Simulation summary

C6H8B2O4 (space group P-1) | HSE06+D3 | calculated E_gap 4.3 eV
Ba2BiNbO6 (space group I4/m) | r²SCAN | hole conductivity effective mass (directional harmonic mean) 0.388 m₀
CCl2F3I (space group Cmce) | r²SCAN+rVV10 | hole conductivity effective mass (directional harmonic mean) 1.291 m₀
Mo3PtS7Te (space group Pm) | HSE06+D3(BJ) (remark: doubtful: it includes the strain energy of another functional's geometry) | E_form -0.6 eV atom⁻¹